First-principles data

* Co4Ni3(011) slab (space group Immm), half a plane of Ni termination above Ni and Co: r2SCAN outward displacement of the outermost Ni atoms relative to the slab centre -0.16 Å